r2SCAN+rVV10 run on orthorhombic perovskite NaOsO3 finished: atomization energy per atom = 5.13 eV/atom
r²SCAN run on CdSc2S4 thiospinel finished: atomization energy per atom = 4.80 eV/atom
r2SCAN+rVV10 run on Nb5Ga3 (I4/mcm) finished: atomization energy per atom = 5.79 eV/atom
r²SCAN run on WAl4 (Cm) finished: atomization energy per atom = 4.62 eV/atom
r²SCAN run on MnP-type palladium monogermanide finished: atomization energy per atom = 4.40 eV/atom
RPA run on antiperovskite tetrairon nitride, r2SCAN-optimized structure finished: atomization energy per atom = 4.40 eV/atom
r2SCAN+rVV10 run on epsilon-Cu3Sn (Cmcm) finished: atomization energy per atom = 3.96 eV/atom
r2SCAN+rVV10 run on TlSe-type thallium indium diselenide finished: atomization energy per atom = 3.27 eV/atom
r²SCAN run on distorted-rutile niobium dioxide (I41/a) finished: atomization energy per atom = 6.83 eV/atom; vs lab value: cohesive energy = 6.9272 eV per atom (tetragonal, 0 K)
r²SCAN run on ThSi2-type BaGe2 (I41/amd) finished: atomization energy per atom = 3.84 eV/atom
diffusion Monte Carlo run on zirconium tetrachloride (ZrCl4) (P2/c), lattice parameters and atomic positions from r2SCAN+rVV10 finished: atomization energy per atom = 4.36 eV/atom; vs lab value: cohesive energy = 4.28 eV per atom (heats of formation)
r²SCAN run on AgI (F-43m) finished: atomization energy per atom = 2.37 eV/atom; vs lab value: AgI (phase not stated): cohesive energy = 109 kcal/mol
r2SCAN+rVV10 run on α-tin monoxide finished: atomization energy per atom = 4.58 eV/atom; vs lab value: cohesive energy = 4.3188 eV per atom (tetragonal, 0 K)
r²SCAN run on manganese distannide (MnSn2) (I4/mcm) finished: atomization energy per atom = 3.23 eV/atom
r²SCAN run on NaSc(SeO3)2 (Pnma) finished: atomization energy per atom = 4.58 eV/atom
r²SCAN run on rock salt tin telluride (Fm-3m) finished: atomization energy per atom = 3.01 eV/atom; vs lab value: cohesive energy = 568 kJ/mol (heats of formation)
r²SCAN run on marcasite-type ruthenium diarsenide finished: atomization energy per atom = 4.46 eV/atom
RPA run on Heusler Pd2ZrIn, r2SCAN-optimized structure finished: atomization energy per atom = 4.66 eV/atom
r2SCAN+rVV10 run on Zn3P2S8 (P-4n2) finished: atomization energy per atom = 3.41 eV/atom
r²SCAN run on Na2IrO3 (C2/m) finished: atomization energy per atom = 4.34 eV/atom
r²SCAN run on silicon tetraiodide (SiI4) (Pa-3) finished: atomization energy per atom = 2.36 eV/atom; vs lab value: cohesive energy = 2.18 eV per atom (heats of formation)
r²SCAN run on spinel zinc cobaltite finished: atomization energy per atom = 4.68 eV/atom
RPA run on B27 titanium monosilicide, r2SCAN-optimized structure finished: atomization energy per atom = 5.22 eV/atom
RPA run on rock salt silver bromide (Fm-3m), r2SCAN-optimized structure finished: atomization energy per atom = 2.41 eV/atom; vs lab value: cohesive energy = 477 kJ/mol (heats of formation)
r2SCAN+rVV10 run on TlCuSe2 (I-42d) finished: atomization energy per atom = 3.25 eV/atom
RPA run on rock salt sodium bromide (Fm-3m), lattice parameters and atomic positions from r2SCAN+rVV10 finished: atomization energy per atom = 2.97 eV/atom; vs lab value: cohesive energy = 2.95 eV per atom
r²SCAN run on O3-LiVO2 finished: atomization energy per atom = 5.53 eV/atom
r²SCAN run on D023 hafnium trialuminide finished: atomization energy per atom = 4.72 eV/atom
r²SCAN run on silver iodate (AgIO3) (Pca21) finished: atomization energy per atom = 2.85 eV/atom
RPA run on Rh2TiSn (I4/mmm), r2SCAN-optimized structure finished: atomization energy per atom = 5.61 eV/atom
r2SCAN+rVV10 run on Tl2CeP2S7 (P21/c) finished: atomization energy per atom = 4.04 eV/atom
r²SCAN run on GdCd4O(BO3)3 (Cm) finished: atomization energy per atom = 5.27 eV/atom